Calculations on BaSrMnO4 [I4mm] with DFT-r2SCAN yield a maximum atom-resolved spin moment of 2.580 μB.
Calculations on FeSbO4 [No. 109] ((001) in-plane biaxial strain of +2.4%) with DFT-PBEsol (remark: doubtful: the result may have an error that comes from the set-up or the analysis) yield a maximum atom-resolved spin moment of 3.705 μB.